First-principles data

PBEsol on HSE06 geometries predicts that the (C_{O}–Ta_{Hf}) defect complex in m-HfO₂ (-2 charge state, spin-1/2, at the O site with 4 Hf neighbors at an average distance of 2.20 Å, near-C1 symmetry) has a spin population summed over all C atoms of 0.02 electrons, a spin population summed over all Hf atoms of 0.28 electrons, a spin population summed over all O atoms of 0.28 electrons and a spin population summed over all Ta atoms of 0.42 electrons. HSE06 gives the (C_{O}–Cl_{O}) defect complex in beta-Ga₂O₃ (#12) (charge state 0, total spin 1/2, on two O sites coordinated by 3 and 4 Ga atoms at average distances of 1.91 and 2.01 Å respectively, approximate point group Cs) (remark: this charge is never the stable one) a spin population summed over all C atoms of 0.67 electrons, a spin population summed over all Cl atoms of 0.01 electrons, a spin population summed over all Ga atoms of 0.11 electrons and a spin population summed over all O atoms of 0.21 electrons. HSE06 predicts that the (C_{O}–Mg_{Zr}) defect complex in monoclinic ZrO₂ (#14) (-1 charge state, spin-1/2, at the O site with 3 Zr neighbors at an average distance of 2.09 Å, near-C1 symmetry) (remark: this charge is never the stable one) has a spin population summed over all C atoms of 0.60 electrons, a spin population summed over all Mg atoms of 0.00 electrons, a spin population summed over all O atoms of 0.23 electrons and a spin population summed over all Zr atoms of 0.17 electrons. PBEsol on HSE06 geometries gives the Pd_{Si} defect in 4H-SiC (4H host, h site of the Si sublattice, -1 charge state, spin-3/2, near-C3v symmetry) a spin population summed over all C atoms of 1.69 electrons, a spin population summed over all Pd atoms of 0.88 electrons and a spin population summed over all Si atoms of 0.42 electrons. DD-PBE0 on HSE06 geometries predicts that C on P's site next to Cd on In's site in zinc-blende InP (F-43m) (charge -1, spin 1/2, about C3v symmetry) has a spin population summed over all C atoms of 0.62 electrons, a spin population summed over all Cd atoms of 0.06 electrons, a spin population summed over all In atoms of 0.02 electrons and a spin population summed over all P atoms of 0.30 electrons. PBEsol on HSE06 geometries predicts that the (C_{Si}–Ge_{Si}) defect complex in beta-Si₃N₄ (defect charge +1, electron spin 1/2, point symmetry ~C1) has a spin population summed over all C atoms of 0.00 electrons, a spin population summed over all Ge atoms of 0.00 electrons, a spin population summed over all N atoms of 0.97 electrons and a spin population summed over all Si atoms of 0.03 electrons. HSE06 predicts that the (Mg_{C}–Hᵢ) defect complex in diamond (C) (charge state 0, total spin 1/2, point group approx. Cs) has a spin population summed over all C atoms of 0.94 electrons, a spin population summed over all H atoms of 0.01 electrons and a spin population summed over all Mg atoms of 0.05 electrons. HSE06 gives the (C_{Si}–Kᵢ) defect complex in α-quartz SiO₂ (defect charge 0, electron spin 1/2, point symmetry ~C1) a spin population summed over all C atoms of 0.67 electrons, a spin population summed over all K atoms of 0.00 electrons, a spin population summed over all O atoms of 0.30 electrons and a spin population summed over all Si atoms of 0.03 electrons.